DFT results

gallium nitride/In0.125Al0.6875Ga0.1875N heterojunction, strained to GaN (0001)
functional: HSE06 + spin-orbit coupling
conduction band step from GaN to In0.125Al0.6875Ga0.1875N: 0.334 eV
calculated band gap E_g of GaN: 3.22 eV

InxGa1−xAs (x = 0.625)/AlAs1−xSbx (x = 0.3125) heterojunction, strained to In0.375Al0.625As (001)
functional: HSE06 + spin-orbit coupling
conduction band step from In0.625Ga0.375As to AlAs0.6875Sb0.3125: 0.843 eV
valence band step from AlAs0.6875Sb0.3125 to In0.625Ga0.375As: 0.197 eV
calculated band gap E_g of In0.625Ga0.375As: 0.557 eV
calculated band gap E_g of AlAs0.6875Sb0.3125: 1.60 eV

InxGa1−xAs (x = 0.5)/AlAs1−xSbx (x = 0.25) heterojunction, strained to In0.25Al0.75As (001)
functional: HSE06 + spin-orbit coupling
conduction band step from In0.5Ga0.5As to AlAs0.75Sb0.25: 0.617 eV
valence band step from AlAs0.75Sb0.25 to In0.5Ga0.5As: 0.269 eV
calculated band gap E_g of In0.5Ga0.5As: 0.727 eV
calculated band gap E_g of AlAs0.75Sb0.25: 1.61 eV

aluminum nitride/gallium nitride heterojunction, strained to AlN (0001)
functional: HSE06 + spin-orbit coupling
conduction band step from AlN to GaN: -1.42 eV
calculated band gap E_g of AlN: 5.64 eV
calculated band gap E_g of GaN: 3.32 eV
measured: the interface of AlN with GaN (zincblende): conduction band offset 1.4 eV (in size, at Gamma point)

In0.6875Ga0.3125As/In0.6875Al0.3125As on In0.625Al0.375As(001)
functional: HSE06 + spin-orbit coupling
conduction band step from In0.6875Ga0.3125As to In0.6875Al0.3125As: 0.377 eV
valence band step from In0.6875Al0.3125As to In0.6875Ga0.3125As: 0.149 eV
calculated band gap E_g of In0.6875Ga0.3125As: 0.464 eV
calculated band gap E_g of In0.6875Al0.3125As: 0.990 eV

In0.625Al0.375As/AlAs0.5Sb0.5 on InP(001)
functional: HSE06 + spin-orbit coupling
conduction band step from In0.625Al0.375As to AlAs0.5Sb0.5: 0.573 eV
valence band step from AlAs0.5Sb0.5 to In0.625Al0.375As: -0.156 eV
calculated band gap E_g of In0.625Al0.375As: 1.15 eV
calculated band gap E_g of AlAs0.5Sb0.5: 1.57 eV

MgS1−xTex (x = 0.9375)/HgxMg1−xTe (x = 0.0625) heterojunction, strained to CdTe (001)
functional: HSE06 + spin-orbit coupling
conduction band step from MgS0.0625Te0.9375 to Hg0.0625Mg0.9375Te: -0.0377 eV
valence band step from Hg0.0625Mg0.9375Te to MgS0.0625Te0.9375: -0.0938 eV
calculated band gap E_g of MgS0.0625Te0.9375: 2.81 eV
calculated band gap E_g of Hg0.0625Mg0.9375Te: 2.68 eV

gallium nitride/aluminum nitride heterojunction, strained to Al0.5Ga0.5N (0001)
functional: HSE06 + spin-orbit coupling
conduction band step from GaN to AlN: 1.39 eV
calculated band gap E_g of GaN: 3.29 eV
calculated band gap E_g of AlN: 5.36 eV
measured: the interface of AlN with GaN (zincblende): conduction band offset 1.4 eV (in size, at Gamma point)